Simulation summary

crystal & space group & case & theory & remark & log₁₀ solubility of S (S/host atomic ratio) at 100 °C & log₁₀ solubility of S (S/host atomic ratio) at 400 °C & log₁₀ solubility of S (S/host atomic ratio) at 800 °C \\
\hline
Ti & #194 & S$_{i}$ center, in equilibrium with H$_{2}$S and H$_{2}$ at 1 bar each, compound phases excluded & r2SCAN+rVV10 on rescaled r2SCAN geometries & not checked against measurements; beyond the dilute limit, so only a formal value & 24.7 & 12.4 & 6.8 \\
Ni & #225 & bound vacancy–sulfur pair, ferromagnetic, equilibrium vacancy concentration, H$_{2}$S and H$_{2}$ at 1 bar each, assuming no compound formation & r2SCAN on rescaled RPBE geometries & not checked against measurements; this functional tends to overestimate metals' moments & -11.1 & -6.4 & -4.1 \\